AuBa2 (space group Fm-3m, #225) was studied in DFT-r2SCAN, where its formation enthalpy equals -0.52 eV/atom. Within DFT-r2SCAN, glaserite-type V2YbK3O8 is found to have a formation enthalpy of -2.72 eV/atom. Within DFT-r2SCAN, PtTl3Rb3O8 (space group R-3m, #166) is found to have a formation enthalpy of -1.09 eV/atom. Within r²SCAN+U, SrMnF4 (space group Cmc21) is found to have a formation enthalpy of -3.56 eV/atom.